DFT results

With PBEsol, we obtain for a substitutional iron impurity at the manganese site (next to 12 Ni) in intermetallic Mn$_2$CoNi$_5$ (P4/mmm) (1 in 8) an energy of substitution of 0.0 eV.